Computed values

r²SCAN run on La3Mg4Ni4 [Immm] finished: bare Drude plasma energy = 3.04 eV, minimum unscreened ħω_p over polarizations = 2.69 eV, energy of the lowest-lying plasmon = 11.64 eV, negative of the ratio of the real to the imaginary part of the permittivity at 633 nm = 0.37, solar absorptance of an opaque sample = 35 %, daylight transmittance of a 10 nm film = 25 %
r²SCAN run on Cs3NaPb2F9 [P-3m1] finished: bare Drude plasma energy = 1.21 eV, minimum unscreened ħω_p over polarizations = 0.29 eV, energy of the lowest-lying plasmon = 0.80 eV, interband absorption edge = 3.74 eV, width of the transparency window above the plasmon = 2.94 eV, solar absorptance of an opaque sample = 89 %